amorphous oxide of Ga and Zn in the atomic ratio 1:2, O atom (bonded to 1 Ga and 2 Zn at 1.81 to 1.95 Å), pristine, quenched model 5 by DFT-r2SCAN (remark: such values missed their lab check; a learned potential made the glass) => ¹⁷O C_Q 4.35 MHz, quadrupole asymmetry parameter η 0.16
amorphous oxide of In and Zn in the atomic ratio 2:1, O atom (bonded to 3 In and 1 Zn at 1.91 to 2.64 Å), pristine, quenched model 6 by HSE06 on r2SCAN geometries (remark: such values missed their lab check; a learned potential made the glass) => ¹⁷O C_Q 3.81 MHz
amorphous Ga2O3, O atom (bonded to 3 Ga; 3.15 Å from the defect) at an O vacancy holding one H (charge +1; as H on metal; the missing O was bonded to 3 Ga; nearest metals Ga at 1.9 Å, Ga at 2.2 Å, Ga at 2.2 Å, Ga at 3.2 Å and Ga at 3.4 Å) by HSE06 on r2SCAN geometries (remark: such values missed their lab check; a learned potential made the glass) => ¹⁷O C_Q 6.11 MHz
amorphous InGaZnO_x (In/Ga/Zn molar ratio 2/3/1), O atom (bonded to 2 In and 1 Ga; 2.92 Å from the defect) at an O vacancy (charge 0; the missing O was bonded to 1 In, 2 Ga and 1 Zn; nearest metals In at 1.6 Å, Ga at 1.7 Å, Ga at 2.3 Å, Zn at 2.8 Å and Ga at 3.4 Å) by HSE06 on r2SCAN geometries (remark: such values missed their lab check; a learned potential made the glass) => ¹⁷O C_Q 4.56 MHz
underdense amorphous InGaZnO₄ of density 5.53 g/cm³, O atom (bonded to 1 Ga and 3 Zn; 2.66 Å from the defect) at interstitial H (charge +1; as a hydroxyl; nearest metals Ga at 2.3 Å, Zn at 2.4 Å, Zn at 2.5 Å, Zn at 2.5 Å and Ga at 2.9 Å) by DFT-r2SCAN (remark: such values missed their lab check; a learned potential made the glass) => ¹⁷O C_Q 3.38 MHz, quadrupole asymmetry parameter η 0.42
amorphous oxide of Ga and Zn in the atomic ratio 2:1, O atom (bonded to 4 Ga; to 3 Ga without the defect; 3.19 Å from the defect) at an O vacancy (charge 0; the missing O was bonded to 3 Ga; nearest metals Ga at 1.6 Å, Ga at 1.7 Å, Zn at 3.4 Å, Zn at 3.4 Å and Ga at 3.5 Å) by LAK on r2SCAN geometries (remark: such values missed their lab check; a learned potential made the glass; includes a lasting rearrangement of the glass) => ¹⁷O C_Q -1.70 MHz
amorphous InGaZnO_x (In/Ga/Zn molar ratio 3/2/1), O atom (bonded to 2 In and 2 Ga; to 1 In and 2 Ga without the defect; 2.43 Å from the defect) at an O vacancy holding one H (charge -1; as H on metal; the missing O was bonded to 1 In, 1 Ga and 2 Zn; nearest metals Ga at 1.8 Å, Zn at 1.8 Å, In at 2.4 Å, Zn at 2.4 Å and Ga at 2.6 Å) by HSE06 on r2SCAN geometries (remark: such values missed their lab check; a learned potential made the glass; it may ionize in a larger cell; metals trap two of the electrons, and in HSE06 such forms are almost never as stable as charge +1) => ¹⁷O C_Q -4.20 MHz
amorphous InGaZnO_x (In/Ga/Zn molar ratio 5/1/6), O atom (bonded to 2 In and 2 Zn; 3.36 Å from the defect) at an O vacancy with one H 2.6 Å away (charge -1; as H on metal; the missing O was bonded to 2 In and 2 Zn; the metals nearest to the vacant site are In at 1.6 Å, In at 1.9 Å, Zn at 2.6 Å, Zn at 2.7 Å and Zn at 2.9 Å) by LAK on r2SCAN geometries (remark: such values missed their lab check; a learned potential made the glass; it may ionize in a larger cell; metals trap two of the electrons, and in HSE06 such forms are almost never as stable as charge +1) => ¹⁷O C_Q -2.26 MHz
amorphous InGaZnO_x (In/Ga/Zn molar ratio 1/3/2), O atom (bonded to 2 Ga and 2 Zn; 3.33 Å from the defect) at interstitial H (charge -1; as a hydroxyl; nearest metals Ga at 2.4 Å, Zn at 2.5 Å, In at 2.6 Å, Zn at 2.8 Å and Zn at 2.8 Å) by HSE06 on r2SCAN geometries (remark: such values missed their lab check; a learned potential made the glass; metals trap two of the electrons, and in HSE06 such forms are almost never as stable as charge +1) => ¹⁷O C_Q -3.25 MHz
In₂O₃ in the amorphous state, O atom (bonded to 4 In; 3.42 Å from the defect) at interstitial H (charge -1; as a hydroxyl; nearest metals In at 2.5 Å, In at 2.7 Å, In at 2.9 Å, In at 2.9 Å and In at 3.1 Å) by HSE06 on r2SCAN geometries (remark: such values missed their lab check; a learned potential made the glass; the structure isn't a minimum in HSE06; it may ionize in a larger cell; metals trap two of the electrons, and in HSE06 such forms are almost never as stable as charge +1) => ¹⁷O C_Q 2.02 MHz
amorphous In-Ga-Zn oxide (In:Ga:Zn = 3:1:2), O atom (bonded to 3 In and 1 Zn; 2.47 Å from the defect) at interstitial H (charge -1; as H on metal; nearest metals Zn at 1.7 Å, In at 1.9 Å, In at 2.2 Å, In at 2.8 Å and In at 3.2 Å) by LAK on r2SCAN geometries (remark: such values missed their lab check; a learned potential made the glass; usually not the lowest form at this charge; the sign means little, as η is near 1) => ¹⁷O C_Q 1.92 MHz
amorphous InGaZnO_x (In/Ga/Zn molar ratio 10/1/1), O atom (bonded to 3 In; to 4 In without the defect; 1.77 Å from the defect) at an O vacancy (charge +2; the missing O was bonded to 2 In and 1 Ga; nearest metals Ga at 2.1 Å, In at 2.4 Å, In at 2.4 Å, Zn at 2.9 Å and In at 3.5 Å) by HSE06 on r2SCAN geometries (remark: such values missed their lab check; a learned potential made the glass) => ¹⁷O C_Q 4.55 MHz
amorphous InGaZnO_x (In/Ga/Zn molar ratio 2/1/2), O atom (bonded to 1 Ga and 2 Zn at 1.80 to 1.96 Å), pristine, quenched model 6 by DFT-r2SCAN (remark: such values missed their lab check; a learned potential made the glass) => ¹⁷O C_Q 4.16 MHz, quadrupole asymmetry parameter η 0.41
amorphous InGaZnO_x (In/Ga/Zn molar ratio 1/4/1), O atom (bonded to 1 In and 3 Ga at 1.82 to 2.34 Å), pristine, quenched model 3 by HSE06 on r2SCAN geometries (remark: such values missed their lab check; a learned potential made the glass) => ¹⁷O C_Q -3.74 MHz
amorphous oxide of Ga and Zn in the atomic ratio 5:1, O atom (bonded to 3 Ga at 1.84 to 1.87 Å), pristine, quenched model 6 by DFT-r2SCAN (remark: such values missed their lab check; a learned potential made the glass) => ¹⁷O C_Q 5.32 MHz, quadrupole asymmetry parameter η 0.16
amorphous Ga-Zn oxide (Ga:Zn = 1:1), O atom (bonded to 1 Ga and 2 Zn; 2.71 Å from the defect) at an O vacancy with one H 3.9 Å away (charge -1; as H on metal; the missing O was bonded to 3 Ga; the metals nearest to the vacant site are Ga at 1.3 Å, Ga at 1.5 Å, Zn at 1.8 Å, Zn at 3.2 Å and Zn at 3.3 Å) by LAK on r2SCAN geometries (remark: such values missed their lab check; a learned potential made the glass; metals trap two of the electrons) => ¹⁷O C_Q 4.49 MHz
amorphous oxide of In and Ga in the atomic ratio 2:1, O atom (bonded to 2 In and 2 Ga; 2.89 Å from the defect) at an O vacancy (charge +2; the missing O was bonded to 3 In and 1 Ga; nearest metals In at 2.3 Å, Ga at 2.4 Å, In at 2.5 Å, In at 3.2 Å and Ga at 3.5 Å) by LAK on r2SCAN geometries (remark: such values missed their lab check; a learned potential made the glass) => ¹⁷O C_Q -5.63 MHz
amorphous InGaZnO_x (In/Ga/Zn molar ratio 3/1/1), O atom (bonded to 2 In and 1 Ga at 1.91 to 2.28 Å), pristine, quenched model 7 by DFT-r2SCAN (remark: such values missed their lab check; a learned potential made the glass) => ¹⁷O C_Q 4.97 MHz, quadrupole asymmetry parameter η 0.37
amorphous InGaZnO_x (In/Ga/Zn molar ratio 5/1/3), O atom (bonded to 3 In; to 4 In without the defect; 1.81 Å from the defect) at an O vacancy (charge +2; the missing O was bonded to 2 In and 1 Ga; nearest metals In at 1.4 Å, In at 2.5 Å, Zn at 2.9 Å, Ga at 3.0 Å and Zn at 3.3 Å) by LAK on r2SCAN geometries (remark: such values missed their lab check; a learned potential made the glass; includes a lasting rearrangement of the glass) => ¹⁷O C_Q 5.05 MHz
amorphous In-Ga oxide (In:Ga = 1:1), O atom (bonded to 2 In and 1 Ga at 1.83 to 2.16 Å), defect-free, quenched sample 8 by DFT-r2SCAN (remark: such values missed their lab check; a learned potential made the glass) => ¹⁷O C_Q 4.51 MHz, quadrupole asymmetry parameter η 0.71
amorphous oxide of In and Ga in the atomic ratio 1:5, O atom (bonded to 1 In and 2 Ga at 1.81 to 2.28 Å), pristine, quenched model 3 by DFT-r2SCAN (remark: such values missed their lab check; a learned potential made the glass; the sign means little, as η is near 1) => ¹⁷O C_Q 5.38 MHz, quadrupole asymmetry parameter η 0.93
amorphous InGaZnO_x (In/Ga/Zn molar ratio 4/1/1), O atom (bonded to 3 In; 2.71 Å from the defect) at interstitial H (charge -1; as H on metal; nearest metals Ga at 1.6 Å, In at 2.8 Å, In at 3.1 Å, In at 3.3 Å and Ga at 3.3 Å) by HSE06 on r2SCAN geometries (remark: such values missed their lab check; a learned potential made the glass; usually not the lowest form at this charge) => ¹⁷O C_Q 6.13 MHz
amorphous oxide of In and Zn in the atomic ratio 5:1, O atom (bonded to 3 In and 1 Zn; 2.53 Å from the defect) at interstitial H (charge -1; as H on metal; nearest metals In at 1.9 Å, In at 2.0 Å, Zn at 2.7 Å, In at 2.9 Å and In at 3.5 Å) by DFT-r2SCAN (remark: such values missed their lab check; a learned potential made the glass; usually not the lowest form at this charge; includes a lasting rearrangement of the glass) => ¹⁷O C_Q -2.07 MHz, quadrupole asymmetry parameter η 0.67
amorphous oxide of In and Ga in the atomic ratio 1:2, O atom (bonded to 1 In and 2 Ga; 3.14 Å from the defect) at an O vacancy holding one H (charge -1; as H on metal; the missing O was bonded to 3 Ga; nearest metals Ga at 1.9 Å, Ga at 2.2 Å, Ga at 2.5 Å, Ga at 2.5 Å and Ga at 2.9 Å) by HSE06 on r2SCAN geometries (remark: such values missed their lab check; a learned potential made the glass; metals trap two of the electrons, and in HSE06 such forms are almost never as stable as charge +1; includes a lasting rearrangement of the glass) => ¹⁷O C_Q -5.44 MHz